{"formula": "reaction of adsorbed N2H4 with adsorbed Cl to give adsorbed NH2NH and adsorbed HCl on Mo(110) pre-covered with 5.3 Cl atoms per nm²", "case": "periodic surface cell of 1.12 square nanometres", "xc": "optB88-vdW//rev-vdW-DF2", "remark": "the same calculation in rev-vdW-DF2 missed its lab check on clean surfaces' barriers; the layer rearranges into a higher form than its reference, and a lower one may exist; the clean surface's value is doubtful", "change in transition-state energy from the clean surface, with both energies relative to the gas [eV]": 0.15}